Computed values

Al2ScYN4 [Pmm2]
functional: DFT (PBEsol)
frequency of the lowest Γ-point optical mode (negative values denote imaginary frequencies): -169.8 cm⁻¹